Computed values

At the r²SCAN+rVV10 level, tetragonal PdPtCuZn [I4/mmm, no. 139] shows a volume of 13 Å³ per atom. At the r2SCAN level, orthorhombic Mn<sub>2</sub>GeP [Pmma, no. 51] shows a volume of 15 Å³ per atom. At the r2SCAN level, orthorhombic GdWNiB<sub>6</sub> [Imm2, no. 44] shows a density of 8.76 g/cm³, a cohesive energy of 6.40 eV/atom and a states at Fermi level of 0.35 per eV per atom. According to r2SCAN, Ca2PdH4 [Imm2] has a calculated band gap of 0.9 eV. At the spin-polarised G0W0 from HSE06 level, cubic KCoF<sub>3</sub> (start: HSE06) shows a margin from the conduction edge up to the lowest empty d level by G0W0 from HSE06 of 0.42 eV. According to r²SCAN+U, tetragonal Rb<sub>3</sub>NiPd<sub>2</sub>F<sub>9</sub> [P4/mmm, no. 123] has a magnetic moment of 0.0 μB per atom. According to r²SCAN+U, LiBa2NiO4 [I-4] (remark: the crystal is unstable) has an energy to give off O2 of -1.91 eV per molecule. According to PBE, hexagonal V<sub>3</sub>MoN<sub>4</sub> [P6<sub>3</sub>/mmc, no. 194] has a volume of 9 Å³ per atom. According to r²SCAN+rVV10, orthorhombic Rb<sub>2</sub>VI<sub>2</sub>Br<sub>4</sub> [Fmmm, no. 69] has a volume of 34 Å³ per atom. At the spin-polarised G0W0 from r²SCAN level, rhombohedral Ni<sub>2</sub>ScSbO<sub>6</sub> [R3, no. 146] shows a margin from the conduction edge up to the lowest empty d level by G0W0 from r2SCAN of 0.56 eV. At the r2SCAN level, trigonal NiPtAl<sub>3</sub> [P-3m1, no. 164] shows an energy above competing phases of 71 meV/atom, a cohesive energy of 5.01 eV/atom and a states at Fermi level of 0.35 per eV per atom. At the r²SCAN+rVV10 level, tetragonal CuZnAsSe<sub>4</sub> [I-4, no. 82] shows a formation energy of -0.3 eV per atom. At the r²SCAN+rVV10 level, ThI₂Br₂ [P4bm, No. 100] shows a magnetic moment of 0.0 μB per atom. According to PBE, orthorhombic LiCN [Pnma, no. 62] has a density of 1.00 g/cm³, an energy above competing phases of 302 meV/atom and a cohesive energy of 5.18 eV/atom. Measurements on it find a density of 1.025 g/cm³ (orthorhombic). According to r²SCAN+U, Li2CuFeO4 [P21/m] has a density of 4.64 g/cm³ and an energy above competing phases of 40 meV/atom. According to r²SCAN+D4, Al2(CN2)3 [C2/m] has a formation energy of -0.5 eV per atom.